DFT results

With DFT-r2SCAN, we obtain for Ge-doped Σ5 (001) twist grain boundary in bcc Mo (replacing the least crowded molybdenum atom, one solute atom for every 0.99 nm²) (remark: this method missed its lab check) an energy change on moving the solute from a substitutional site in bulk Mo to the segregation site of -0.30 eV.